Formula & Case & Method & Result \\
\hline
the reactant complex of the gas-phase reaction MoCl5 + cyclo[NHSiH2NHSiH2] → Mo(NHSiH2NHSiH2Cl)Cl4 & doublet; second reactant: a molecular model of a silazane ring of two Si; surface modeled: silicon nitride & ωB97X-D3(BJ) & r_Si–Cl (bond formed during the reaction) 3.21 Å; Si–Cl Mayer BO (bond made in the reaction) 0.06 \\
formation of [Ir(SiH$_{2}$Cl)(acac)Cl] from [Ir(acac)] and SiH$_{2}$Cl$_{2}$ by gas-phase oxidative addition & acac: acetylacetonate & ωB97X-D3(BJ) & separation in the product of the silicon and chlorine atoms whose bond was cleaved 3.15 Å; Mayer bond index for the cleaved Si-Cl bond in the product 0.10; interatomic distance R(Ir-Si) of the newly created bond in the product 2.26 Å; Mayer bond order of the product's new iridium–silicon bond 1.13; interatomic distance R(Ir-Cl) of the newly created bond in the product 2.27 Å; Mayer bond order of the product's new iridium–chlorine bond 0.91 \\
the transition state of the gas-phase ligand exchange SiHCl3 + AlH(CH3)2 → SiH2Cl2 + Al(CH3)2Cl & singlet path & ωB97X-D3(BJ) & distance between the Si and Cl atoms of the bond being broken 2.39 Å; MBO of the breaking Si–Cl bond 0.60; distance between the Al and H atoms of the bond being broken 1.73 Å; MBO of the breaking Al–H bond 0.35; r(Si–H) for the bond being formed 1.60 Å; BO_Mayer(Si–H) of the forming bond 0.58 \\
the transition state of the gas-phase ligand exchange ZnCl2 + SiH2Cl2 → ZnHCl + SiHCl3 & singlet path & ωB97X-D3(BJ) & r(Si–Cl) for the bond being formed 2.23 Å; BO_Mayer(Si–Cl) of the forming bond 0.80 \\